First-principles data

According to transition-state theory on r2SCAN+rVV10, the reaction O-H* + O-VCl3* → (O)2VCl2* + HCl (later ligand exchange; following O-H* + VCl4 → O-VCl3* + HCl; the grafted V is bonded to one O and one OH of the surface) on amorphous SiO2 with 4.1 OH per nm² (1.45 nm² cell) (remark: this method missed its lab check on barriers; one patch of a glass that a learned potential made) has a log10 of the rate constant in s⁻¹ at 100 °C of 2.6, a log10 of the rate constant in s⁻¹ at 200 °C of 4.7, a log10 of the rate constant in s⁻¹ at 300 °C of 6.1 and a log10 of the rate constant in s⁻¹ at 400 °C of 7.1.